DFT results

## AlB₂N₃ (space group #6), point defect C_N (site 4 of 6), 1 in 36
r2SCAN+D3(BJ)-ATM results
remark: doubtful: the cell isn't fully relaxed
M_tot per cell: 1 μB
maximum site-projected spin moment: 0.381 μB

## Li2TiO3 (space group C2/c), (010) surface, 8.6 Å film
DFT (r2SCAN) results
electron affinity χ: 4.1 eV

## ordered Sn₀.₅Ge₀.₅ (space group #194), (0001)-oriented surface, 14.1 Å film, hydrogen-capped
DFT (PBEsol) results
remark: doubtful
work function: 4.4 eV

## SrCuBiS3 (space group P21/m), (010) surface, 7.9 Å film
PBEsol+D3(BJ) results
remark: doubtful: it includes the strain energy of another functional's geometry
surface energy: 1.0 J/m2